Calculated properties

PBEsol, quasi-harmonic to first order run on Ho2O2(CN2) in P-3m1 finished: average αL (PBEsol, 300–1000 K) = 8.9 10⁻⁶/K, average linear thermal expansion coefficient at room temperature (PBEsol) = 7.9 10⁻⁶/K, Grüneisen γ (PBEsol, 300 K) = 1.40
DD-r2SCANH with spin-orbit coupling run on RbBr3 (rubidium tribromide) in I4/mcm finished: DD-r²SCANH Eg(min. direct) − Eg(fundamental) = 0.00 eV
r2SCAN+rVV10 run on RbCrSnS4 in Pm finished: magnetic moment per atom = 0.0 Bohr magnetons per atom
r2SCAN run on NaCu5V2S8 in I-4m2 finished: heat of formation = -0.8 eV per atom
r2SCAN run on BaInO3 in Pm-3m finished: theoretical density = 6.58 g/cm^3, decomposition energy (negative if stable) = 140 meV atom⁻¹, cohesive energy = 4.60 eV per atom, D(EF) = 0.61 per eV per atom
r2SCAN run on Cs3Rh6Bi2As4 in I4/mmm finished: RMS Fermi velocity vF,rms = 5.22 10⁵ m/s, intermediate-to-minimum plasma frequency ratio = 5.3
r2SCAN run on Rh4PbBi in F-43m finished: heat of formation = 0.2 eV per atom
r2SCAN run on Be7B in Fm-3m finished: theoretical density = 2.00 g/cm^3, cohesive energy = 3.86 eV per atom, D(EF) = 0.222 per eV per atom